{"formula": "Ir2PdNiSi2Ge2", "sg": "Pm", "xc": "PBE", "remark": "doubtful: it includes the strain energy of another functional's geometry", "mixing enthalpy with respect to Pm Ir2PdNiSi4 and Pm Ir2PdNiGe4 [meV/atom]": 41.37}